Within r²SCAN, Fe<sub>4</sub>Ga<sub>2</sub>O<sub>9</sub> (C2/m) is found to have a largest atomic moment of 3.89 μB, a magnetisation of 0.00 T and a lead of parallel spins over the best other order of -207 meV per magnetic atom. CaCuMgVSe<sub>4</sub> (Cmc2<sub>1</sub>) was studied in r²SCAN, where its largest atomic moment equals 2.02 μB, its magnetisation equals 0.14 T and its lead of parallel spins over the best other order equals 2 meV per magnetic atom.